First-principles data

BLYP predicts that Cu4Ag4Ge [No. 139] (remark: doubtful) has a DOS within ~0.2 eV of EF of 0.243 states/eV per atom. optB88-vdW predicts that AuInI4 [No. 82] has a calculated energy band gap of 1.53 eV. r2SCAN predicts that BaRhZn2 [No. 160] (remark: doubtful: two programs disagree under PBEsol) has a cell parameter along the c axis of 16.95 Å. PBEsol predicts that Mg4HgZnO6 [P-3m1] (remark: doubtful) has a static εr of 22.6.